Calculations on In₉Sn₂Bi (#123) with r2SCAN yield a 11 component of the elastic stiffness tensor in Voigt notation of 41.2 GPa, a 12 component of the elastic stiffness tensor in Voigt notation of 43.4 GPa, a 13 component of the elastic stiffness tensor in Voigt notation of 43.7 GPa, a 33 component of the elastic stiffness tensor in Voigt notation of 37.4 GPa, a 44 component of the elastic stiffness tensor in Voigt notation of 7.8 GPa and a 66 component of the elastic stiffness tensor in Voigt notation of 8.4 GPa.
Calculations on SmMo₆Se₈ (#148) with r2SCAN yield a distance between the nearest molybdenum and selenium atoms of 2.52 Å and a distance between the nearest samarium and selenium atoms of 2.86 Å.